Simulation summary

crystal & case & method & work function [eV] \\
\hline
BiInSn & (100) surface slab, ~9 Å thick & rev-vdW-DF2 & 4.14 \\